DFT results

With DD-RSH-CAM, we obtain for Y on Mg's site in rutile MgF2 in P42/mnm (remark: a lower state may be missing; this method missed its lab check on levels) an E$_{ZPL}$ (hole capture, initial charge 0) of 12.15 eV, an E$_{rel}$ (h⁺ capture at q = 0) of 1.65 eV, an average phonon energy for hole capture in charge state 0 of 59 meV, a lower limit of the Huang-Rhys parameter for hole capture at q = 0 of 27.8, a classical energy barrier for hole capture by multiphonon emission at charge 0 of 16.67 eV and a PL band maximum ħω_max for radiative capture of a VBM hole in charge state 0 of 10.50 eV.
With r2SCAN+rVV10, we obtain for the band of the scissor of BH2 bonded to Si (one mode per cell) at the reacting site after the step BH3(g) → BH2* + H* (at the two atoms of one dimer (bare Si and bare Si)) on clean, 2×1-reconstructed (001) face of silicon (A$_{cell}$ = 2.4 nm²) (remark: not checked against measurements; this method's intensities are noisy on Si and Ge, and weak ones by twofold or more; the product may have lower forms) an IR intensity per cell from the dynamic dipole normal to the surface of 15 km/mol.
With HSE06 on r2SCAN geometries, we obtain for a Zn atom (bonded to 4 O; 3.95 Å from the defect) at an O vacancy holding one H (charge -1; as H on metal; the missing O was bonded to 2 In and 1 Ga; nearest metals Zn at 1.7 Å, In at 2.0 Å, In at 2.5 Å, Zn at 3.0 Å and Ga at 3.5 Å) in amorphous InGaZnO$_{4}$ quenched at 270 K/ps (remark: such values missed their lab check; a learned potential made the glass; it may ionize in a larger cell; metals trap two of the electrons, and in HSE06 such forms are almost never as stable as charge +1) a ⁶⁷Zn quadrupole coupling constant (C_Q) of 28.2 MHz.
With DFT-r2SCAN, we obtain for an O atom (bonded to 2 In and 2 Zn; 2.98 Å from the defect) at interstitial H (charge -1; as H on metal; nearest metals Zn at 1.6 Å, In at 2.1 Å, Zn at 2.6 Å, Zn at 2.7 Å and Zn at 3.1 Å) in amorphous phase of In-Ga-Zn-O with 3:1:2 cation stoichiometry (remark: not checked against measurements; a learned potential made the glass; usually not the lowest form at this charge; without the cell's charged background, about 0.2 eV higher per unit of positive charge; with the core hole its sign may differ) an initial-state chemical shift of the O 1s binding energy from its mean in the defect-free film of 0.23 eV and an initial-state O 1s core-level shift (CLS) from the same atom's binding energy in the pristine structure of 0.10 eV.